We ran PET-MAD (on structures that it relaxed, not DFT) on the (001) surface of NiSeS [P2/m] and found that its barrier to splitting gaseous H2O by a learned potential, which relaxed the structures is 1.50 eV and its barrier to splitting adsorbed H2O by a learned potential, which relaxed the structures is 1.84 eV.